Computed values

With r2SCAN meta-GGA, we obtain for Mn3AlB4 (Pmmm) a vibrational free energy at 50 K of 80 meV/atom, a vibrational free energy at 100 K of 80 meV/atom, a vibrational free energy at 200 K of 74 meV/atom, a vibrational free energy at 298 K of 62 meV/atom, a vibrational free energy at 600 K of -7 meV/atom and a vibrational free energy at 1000 K of -153 meV/atom.
Calculations on CoInS3Ti (#11) with r2SCAN+rVV10 yield a vibrational free energy at 50 K of 37 meV/atom, a vibrational free energy at 100 K of 33 meV/atom, a vibrational free energy at 200 K of 15 meV/atom, a vibrational free energy at 298 K of -13 meV/atom, a vibrational free energy at 600 K of -141 meV/atom and a vibrational free energy at 1000 K of -369 meV/atom.
Calculations on Ba2ClCsS4Sn (#140) with r2SCAN+rVV10 yield a vibrational free energy at 50 K of 26 meV/atom, a vibrational free energy at 100 K of 21 meV/atom, a vibrational free energy at 200 K of -4 meV/atom, a vibrational free energy at 298 K of -39 meV/atom, a vibrational free energy at 600 K of -191 meV/atom and a vibrational free energy at 1000 K of -452 meV/atom.
Calculations on BaB6 (Pm-3m) with r2SCAN meta-GGA yield a vibrational free energy at 50 K of 110 meV/atom, a vibrational free energy at 100 K of 110 meV/atom, a vibrational free energy at 200 K of 105 meV/atom, a vibrational free energy at 298 K of 96 meV/atom, a vibrational free energy at 600 K of 41 meV/atom and a vibrational free energy at 1000 K of -80 meV/atom.